First-principles data

Compound; Space group; Theory; Electron mass within layers [m_e]; Electron density of states mass [m_e]; Effective density of conduction states at 300 K [per cm³]; Distance to the next conduction band [eV]; Hole mass [m_e]; Hole mass within layers [m_e]
monoclinic K(NH3)OH; C2/m; r2SCAN+rVV10; 0.51; 0.50; 8.8e+18; 2.23; 12; 15
TlCl4; C2/m; r2SCAN+rVV10; 1.5; 1.5; 4.4e+19; 0.19; 9.4; 12